Calculated properties

DFT (PBEsol) predicts that TaB (001) (space group Fm-3m) (18.4 Å film) has a density of states within about 0.2 eV of the Fermi level of 0.190 states/eV per atom. DFT (r2SCAN) gives HfTiCrN3 (010) (space group Imm2) (4.3 Å film) a work function of 2.98 eV. PET-MAD-S 1.6 (machine-learned potential) gives Hf4ZrC5 (space group Immm) an elastic Debye temperature of 547.2 K. DFT (PBEsol) gives the (010) surface of Li4Cl3Br (space group C2/m) (9.1 Å film) an electron affinity of 1.66 eV.